Computed values

## K2Sb2Se3S (space group P1)
r2SCAN+rVV10 results
electron DOS mass mde: 1.2 m_e
effective density of states for electrons at T = 300 K: 3.2e+19 per cm³
ΔE to next CB: 0.05 eV
effective mass (holes): 0.99 m_e
DOS effective mass m*_DOS (holes): 1.0 m_e
300 K effective density of valence-band states NV: 2.6e+19 per cm³

## Li2MgCoCl6 (space group R3)
r2SCAN+U results
electron DOS mass mde: 19 m_e
effective density of states for electrons at T = 300 K: 2.1e+21 per cm³
separation between the lowest conduction band and the next one of the same spin: 0.64 eV
effective mass (holes): 3.8 m_e
DOS effective mass m*_DOS (holes): 6.5 m_e
300 K effective density of valence-band states NV: 4.2e+20 per cm³

## Fe2V3Sb(PO4)6 (space group P1)
r2SCAN+U results
electron DOS mass mde: 8.8 m_e
effective density of states for electrons at T = 300 K: 6.6e+20 per cm³
separation between the lowest conduction band and the next one of the same spin: 0.12 eV
energy offset to the CBM of the other spin channel: 0.12 eV
DOS effective mass m*_DOS (holes): 12 m_e
300 K effective density of valence-band states NV: 9.8e+20 per cm³

## HgFe2S2 (space group I4/mmm)
r2SCAN+rVV10 results
electron DOS mass mde: 3.3 m_e
effective density of states for electrons at T = 300 K: 1.5e+20 per cm³
separation between the lowest conduction band and the next one of the same spin: 0.03 eV
effective mass (holes): 0.79 m_e
DOS effective mass m*_DOS (holes): 0.81 m_e
300 K effective density of valence-band states NV: 1.8e+19 per cm³

## B-site ordered inverse spinel NiFe2O4 (space group P4_122)
r2SCAN+U results
electron DOS mass mde: 5.9 m_e
effective density of states for electrons at T = 300 K: 3.6e+20 per cm³
separation between the lowest conduction band and the next one of the same spin: 0.00 eV
energy offset to the CBM of the other spin channel: 0.35 eV
effective mass (holes): 1.7 m_e
DOS effective mass m*_DOS (holes): 1.2 m_e

## SrFeCmO4 (space group I4mm)
r2SCAN+U results
electron DOS mass mde: 17 m_e
effective density of states for electrons at T = 300 K: 1.8e+21 per cm³
separation between the lowest conduction band and the next one of the same spin: 0.00 eV
effective mass (holes): 0.96 m_e
DOS effective mass m*_DOS (holes): 3.1 m_e
300 K effective density of valence-band states NV: 1.4e+20 per cm³

## Rb4Ag2SbAs (space group Amm2)
r2SCAN+rVV10 results
electron DOS mass mde: 0.54 m_e
effective density of states for electrons at T = 300 K: 9.9e+18 per cm³
ΔE to next CB: 0.11 eV
effective mass (holes): 3.5 m_e
DOS effective mass m*_DOS (holes): 7.2 m_e
300 K effective density of valence-band states NV: 4.9e+20 per cm³

## SiC (space group P6_3mc)
r2SCAN results
electron DOS mass mde: 0.98 m_e
effective density of states for electrons at T = 300 K: 2.4e+19 per cm³
ΔE to next CB: 0.00 eV
effective mass (holes): 1.4 m_e
DOS effective mass m*_DOS (holes): 2.3 m_e
300 K effective density of valence-band states NV: 8.9e+19 per cm³
lab value: SiC (alpha, wurtzite, P63mc): hole mass = 1 m_e (300 K)

## KLi2VS4 (space group Ama2)
r2SCAN+rVV10 results
electron DOS mass mde: 4.8 m_e
effective density of states for electrons at T = 300 K: 2.6e+20 per cm³
ΔE to next CB: 0.00 eV
effective mass (holes): 1.4 m_e
DOS effective mass m*_DOS (holes): 1.3 m_e
300 K effective density of valence-band states NV: 3.8e+19 per cm³

## RaPb5S6 (space group C2/m)
r2SCAN+rVV10 results
electron DOS mass mde: 0.26 m_e
effective density of states for electrons at T = 300 K: 3.4e+18 per cm³
ΔE to next CB: 0.56 eV
effective mass (holes): 0.46 m_e
DOS effective mass m*_DOS (holes): 0.76 m_e
300 K effective density of valence-band states NV: 1.7e+19 per cm³

## Cs2CaVCl6 (space group Fm-3m)
r2SCAN+U+rVV10 results
electron DOS mass mde: 3.8 m_e
effective density of states for electrons at T = 300 K: 1.8e+20 per cm³
separation between the lowest conduction band and the next one of the same spin: 0.00 eV
effective mass (holes): 6.6 m_e
DOS effective mass m*_DOS (holes): 6.4 m_e
300 K effective density of valence-band states NV: 4e+20 per cm³

## Tm2S3 (space group P21/m)
r2SCAN results
electron DOS mass mde: 0.85 m_e
effective density of states for electrons at T = 300 K: 2e+19 per cm³
ΔE to next CB: 0.61 eV
effective mass (holes): 0.77 m_e
DOS effective mass m*_DOS (holes): 1.3 m_e
300 K effective density of valence-band states NV: 3.6e+19 per cm³